Computed values

According to transition-state theory on ωB97M-V//PBE0-D3(BJ) with Lindemann falloff, the gas-phase reaction Al(CH3CH(CH2)CH3)2(N(CH3)2) → AlH(CH3CH(CH2)CH3)(N(CH3)2) + CH3C(CH2)CH3 (remark: this method missed its lab check on main-group rates) has a common logarithm of the gas-phase rate coefficient in s⁻¹ at 300 °C, N₂ pressure 100 Pa of 0.7. At the HSE06 level, N on O's site in amorphous In-Ga-Zn oxide (In:Ga:Zn = 2:2:1) (at an O site originally bonded to Ga at 1.79 Å, In at 2.10 Å, In at 2.12 Å) (remark: a learned potential made the glass; not checked against measurements, and a related check on crystals missed; a single hole may be bound too weakly; one site in one model) shows an effective two-electron correlation energy (U_eff) of 1.20 eV. According to HSE06, Al on Hf's site next to a vacancy of O in monoclinic HfO2 (P21/c) (charge 0, spin 1/2, on the O site with 3 Hf at a mean 2.08 Å, about C1 symmetry, nucleus: Hf with 7 O at 2.05 to 2.25 Å, 3.38 Å from the atom with the most spin) has a net unpaired spin inside the atomic Voronoi polyhedron of 0.007 electrons, an atomic s spin population ρs (PAW sphere) of 0.001 electrons and a d contribution to the site's PAW-sphere spin magnetisation of 0.006 electrons. According to harmonic transition-state theory on RPBE//rev-vdW-DF2, the reaction MoO2Cl2* + Al* → MoO2Cl* + AlCl* on Mo(321) (remark: the barrier may be too low, as DFT didn't follow the whole path) has a log10 of the forward rate constant in s⁻¹ at 200 °C, per site at unit coverages of 8.9, a log10 of the forward rate constant in s⁻¹ at 300 °C, per site at unit coverages of 9.7, a log10 of the forward rate constant in s⁻¹ at 400 °C, per site at unit coverages of 10.3 and a log10 of the reverse reaction rate per site in s⁻¹ at unit coverages and 300 °C of 7.3. At the r²SCAN+rVV10 level, the band of the antisymmetric N-H stretch of weakly hydrogen-bonded NH2 bonded to Hf and Si (one mode per cell) at the reacting site after the step N-H* + Hf(OMe)4 → N-Hf(OMe)3* + MeOH on β-Si3N4(0001) with 6.0 NH2 and 6.0 NH per nm² (1.5 nm² cell) (remark: not checked against measurements; the product may have lower forms) shows a surface-normal component of the infrared intensity per cell of 3.2 km/mol. According to HISS, Re incorporated on the Ga sublattice (Re(Ga)) in zinc-blende gallium(III) arsenide (F-43m) (net spin 1 μB at charge +1 and 0 μB at charge 0) (remark: from an extrapolated curve; such barriers missed their lab check, and real ones can be far lower) has a height of the crossing point above the initial-state minimum in the configuration coordinate diagram, hole capture at q = 0 of 0.31 eV. According to r2SCAN, vanadium incorporated on the Zn sublattice in B4 zinc(II) oxide has a Q_Bader(V), q = +3 of 2.26 e, a Q_Bader(V), q = +2 of 2.10 e and a Q_Bader(V), q = +1 of 1.86 e. At the ωB97X-D3(BJ) level, the gas-phase reaction RuO4 + Si(CH3)(OSiH3)3 → RuO3(OSi(OSiH3)3)(CH3) (second reactant: a molecular model of a methyl; surface modeled: a low-k organosilicate) (remark: a species has a lower, rearranged form) shows a q_Hirshfeld(Ru) in the product of 0.98 e and a q_Hirshfeld(Si) at the reaction site in the product of 0.57 e.